First-principles data

At the PBEsol level, PdNiCu2 (space group R-3m) shows a K$_{0}$ of 192 GPa.
According to PET-OMat-S (machine-learned potential), monoclinic WTaMoRu$_{5}$ (space group Cm) has a K$_{0}$ of 263 GPa.
At the r²SCAN level, HfZrTaNbSn2 (space group C2) shows a K$_{0}$ of 137 GPa.
According to PBEsol, tetragonal CaZn$_{2}$GaSi (space group I-4m2) has a K$_{0}$ of 69 GPa.
According to PBEsol, trigonal WMoAl$_{2}$N$_{4}$ (space group P3m1) has a K$_{0}$ of 246 GPa.
According to MACE-MPA-0 (machine-learned potential), orthorhombic Co$_{4}$BC (space group Fdd2) (remark: doubtful: it relaxed to a cell whose proportions differ from the given one's by over 8%) has a K$_{0}$ of 199 GPa.
At the EAM (force field) level, orthorhombic CoAg$_{3}$Al$_{4}$ (space group C222) (remark: doubtful: it relaxed to a cell whose proportions differ from the given one's by over 8%) shows a K$_{0}$ of 123 GPa.
At the PET-OMat-S (machine-learned potential) level, monoclinic GaAl$_{2}$AsSb$_{2}$ (space group Cm) shows a K$_{0}$ of 52 GPa.
According to MACE-MPA-0 (machine-learned potential), tetragonal AgCd$_{2}$TlS$_{4}$ (space group I-42m) has a K$_{0}$ of 46 GPa.
According to r²SCAN, tetragonal Sc$_{2}$InN$_{3}$ (space group I4/mmm) has a K$_{0}$ of 202 GPa.
According to SevenNet-l3i5 (machine-learned potential), monoclinic MgHgZn$_{2}$Se$_{4}$ (space group Cm) has a K$_{0}$ of 48 GPa.
At the PBEsol level, MgZn3S2Se2 (space group Pm) shows a K$_{0}$ of 65 GPa.